PBEsol+D3(BJ) run on Bi2MgO6 (Cmmm, no. 65) (remark: doubtful: it includes the strain energy of another functional's geometry) finished: total energy with respect to the P42/mnm-ordered phase = 50.37 meV atom⁻¹